{"formula": "Sn_3 on Ru(0001) with 1 ML of H in fcc hollows", "case": "most favorable adsorption geometry found, cluster unreacted with the surface", "xc": "DFT (PBEsol)", "remark": "the same calculation in r2SCAN+rVV10 missed its lab check; includes the adatoms' reaction with the surface's H; a cluster reacted with the surface in this method", "Eb/n relative to isolated adatoms (positive = attractive) [eV]": 0.07, "energy required to detach a single atom from the cluster onto the bare surface as an isolated adatom [eV]": 0.08}
{"formula": "Nb 2-atom cluster on dimerized Si(100)-(2×1) carrying a single H on every dimer atom", "case": "lowest-energy configuration found, surface reaction allowed", "xc": "HSE06+D3(BJ)//r²SCAN+rVV10", "remark": "the same calculation in r2SCAN+rVV10 missed its lab check; an atom lies within the surface; the lowest form lies wholly beneath the top layer; it reacts with the surface, and a lower structure may well be missing", "Eb/n relative to isolated adatoms (positive = attractive) [eV]": 0.57, "energy released per atom on forming the adsorbed cluster from free gas-phase atoms (positive if exothermic) [eV]": 4.88}
{"formula": "Au_n (n = 6) on bare rutile-phase TiO2(110)", "case": "most favorable adsorption geometry found, cluster unreacted with the surface", "xc": "DFT (PBEsol)", "remark": "the same calculation in r2SCAN+rVV10 missed its lab check; depends on the slab's thickness", "Eb/n relative to isolated adatoms (positive = attractive) [eV]": 1.65, "energy required to detach a single atom from the cluster onto the bare surface as an isolated adatom [eV]": 1.72, "energy per atom relative to the bulk metal [eV]": 1.26, "energy released per atom on forming the adsorbed cluster from free gas-phase atoms (positive if exothermic) [eV]": 2.47, "dissociation energy into adsorbed 4-atom and 2-atom clusters [eV]": 0.91, "dissociation energy into adsorbed 3-atom and 3-atom clusters [eV]": 1.31}
{"formula": "Sn_6/ML-MoTe2 (ML = monolayer)", "case": "most favorable adsorption geometry found, cluster unreacted with the surface", "xc": "rev-vdW-DF2", "remark": "the same calculation in r2SCAN+rVV10 missed its lab check", "Eb/n relative to isolated adatoms (positive = attractive) [eV]": 1.60, "energy required to detach a single atom from the cluster onto the bare surface as an isolated adatom [eV]": 2.23, "dissociation energy into adsorbed 4-atom and 2-atom clusters [eV]": 2.41, "dissociation energy into adsorbed 3-atom and 3-atom clusters [eV]": 2.52}
{"formula": "6-atom rhenium nucleus on clean θ-TaN(0001) (Ta-terminated)", "case": "most favorable adsorption geometry found, cluster unreacted with the surface", "xc": "RPBE", "remark": "the same calculation in r2SCAN+rVV10 missed its lab check; a larger cell may hold a lower, longer shape", "Eb/n relative to isolated adatoms (positive = attractive) [eV]": 0.09, "energy required to detach a single atom from the cluster onto the bare surface as an isolated adatom [eV]": 0.19, "energy per atom relative to the bulk metal [eV]": 0.71, "energy released per atom on forming the adsorbed cluster from free gas-phase atoms (positive if exothermic) [eV]": 6.34, "dissociation energy into adsorbed 4-atom and 2-atom clusters [eV]": 0.44, "dissociation energy into adsorbed 3-atom and 3-atom clusters [eV]": 0.68}
{"formula": "cluster of 6 Zn atoms on Cu(100)", "case": "most favorable adsorption geometry found, cluster unreacted with the surface", "xc": "DFT (PBEsol)", "remark": "the same calculation in r2SCAN+rVV10 missed its lab check; a larger cell may hold a lower, longer shape", "Eb/n relative to isolated adatoms (positive = attractive) [eV]": 0.14, "energy required to detach a single atom from the cluster onto the bare surface as an isolated adatom [eV]": 0.22, "energy per atom relative to the bulk metal [eV]": -0.19, "energy released per atom on forming the adsorbed cluster from free gas-phase atoms (positive if exothermic) [eV]": 1.77, "dissociation energy into adsorbed 4-atom and 2-atom clusters [eV]": 0.25, "dissociation energy into adsorbed 3-atom and 3-atom clusters [eV]": 0.22}
{"formula": "Ag_2 adsorbed on the (2×1) O/Mo(110) surface with 0.50 ML O in triply coordinated sites", "case": "most favorable adsorption geometry found, cluster unreacted with the surface", "xc": "r²SCAN+rVV10", "remark": "this method missed its lab check; rests on an intact structure that is metastable against reacting with the surface", "Eb/n relative to isolated adatoms (positive = attractive) [eV]": 0.13, "energy required to detach a single atom from the cluster onto the bare surface as an isolated adatom [eV]": 0.27, "energy per atom relative to the bulk metal [eV]": 0.65, "energy released per atom on forming the adsorbed cluster from free gas-phase atoms (positive if exothermic) [eV]": 2.52}
{"formula": "Mn_4 cluster on the clean MgO(100) surface", "case": "most favorable adsorption geometry found, cluster unreacted with the surface", "xc": "DFT (PBEsol)", "remark": "the same calculation in r2SCAN+rVV10 missed its lab check", "Eb/n relative to isolated adatoms (positive = attractive) [eV]": 1.05, "energy required to detach a single atom from the cluster onto the bare surface as an isolated adatom [eV]": 1.99, "energy released per atom on forming the adsorbed cluster from free gas-phase atoms (positive if exothermic) [eV]": 2.11, "dissociation energy into adsorbed 2-atom and 2-atom clusters [eV]": 2.63}
{"formula": "Mn_4/ML-MoSe2 (ML = monolayer)", "case": "most favorable adsorption geometry found, cluster unreacted with the surface", "xc": "DFT (PBEsol)", "remark": "the same calculation in r2SCAN+rVV10 missed its lab check", "Eb/n relative to isolated adatoms (positive = attractive) [eV]": 0.98, "energy released per atom on forming the adsorbed cluster from free gas-phase atoms (positive if exothermic) [eV]": 2.08}
{"formula": "a 3-atom Ir cluster on Ge(100)-(2×1), with one H on each dimer atom", "case": "lowest form found, including any reaction with the surface", "xc": "rev-vdW-DF2", "remark": "the same calculation in r2SCAN+rVV10 missed its lab check; it reacts with the surface, and a lower structure may well be missing", "Eb/n relative to isolated adatoms (positive = attractive) [eV]": 0.53, "energy per atom relative to the bulk metal [eV]": 0.94}
{"formula": "Ti_3 cluster on the clean GaN(10-10) surface", "case": "most favorable adsorption geometry found, cluster unreacted with the surface", "xc": "rev-vdW-DF2", "remark": "the same calculation in r2SCAN+rVV10 missed its lab check; the intact adatom is only metastable; rests on an intact structure that is metastable against reacting with the surface", "Eb/n relative to isolated adatoms (positive = attractive) [eV]": 0.06}
{"formula": "5-atom titanium cluster supported on β-Si3N4(10-10) bearing 4.5 NH2 and 4.5 NH per square nanometre", "case": "most favorable adsorption geometry found, cluster unreacted with the surface", "xc": "r²SCAN+rVV10", "remark": "this method missed its lab check; may include a change of the surface itself; a much lower form may have been missed; rests on an intact structure that is metastable against reacting with the surface; the flat form isn't level", "Eb/n relative to isolated adatoms (positive = attractive) [eV]": 1.40, "energy required to detach a single atom from the cluster onto the bare surface as an isolated adatom [eV]": 1.65, "energy per atom relative to the bulk metal [eV]": 2.00, "energy released per atom on forming the adsorbed cluster from free gas-phase atoms (positive if exothermic) [eV]": 2.87, "dissociation energy into adsorbed 3-atom and 2-atom clusters [eV]": 2.67}